Compound & Case & Method & Remark & Result \\
\hline
the Σ41 (540)[001] symmetric tilt grain boundary in fcc Ag & - & DFT (PBEsol) & the same calculation in r2SCAN missed its lab check; a lower structure may exist; may depend on the cell's size & interfacial energy of the grain boundary 0.403 J/m^2 \\
low-cristobalite SiO$_{2}$(101) carrying 4.9 surface-bound Cl per nm² & reaction Cl* + BuSH → SBu* + HCl (BuSH = butanethiol), surface cell area 1.63 nm², p = 10 Pa & transition-state theory on HSE06-D3(BJ)//r2SCAN+rVV10 & r2SCAN+rVV10 missed its lab check on sticking probabilities & Arrhenius activation energy E$_{a}$ with the adsorbed state as initial state, T = 250 °C 1.42 eV; log10 of the surface reaction rate constant relative to the adsorbed state, k in s⁻¹, T = 250 °C -2.2; decadic logarithm of the reverse reaction rate constant, k in s⁻¹, at 250 °C 0.4; log10 of the reactive sticking probability at 250 °C -15.5 \\
an isolated pair of neutral Ti and In atoms & lowest electronic state found, relative to the separate atoms & scalar-relativistic CCSD(T) & not checked against measurements & interaction energy at a separation of 0.3 Å 7172.5 eV; interaction energy at a separation of 0.35 Å 4829.4 eV; interaction energy at a separation of 0.4 Å 3383.3 eV; interaction energy at a separation of 0.45 Å 2447.2 eV; interaction energy at a separation of 0.5 Å 1821.6 eV; interaction energy at a separation of 0.6 Å 1029.7 eV \\
the reaction Al(C2H5)3Cl* + RuCl3* → Al(C2H5)2Cl* + Ru(C2H5)Cl3* on Al-terminated RuAl(100) & - & harmonic transition-state theory on rev-vdW-DF2 & this method missed its lab check on barriers; close to its periodic image, so may depend on the cell's size; the barrier may be far too high, as the path may not begin at the reactant's lowest pose; only an estimate, as no saddle converged & common logarithm of the rate constant of the back reaction in s⁻¹ per site, at 300 °C and unit coverages -3.9 \\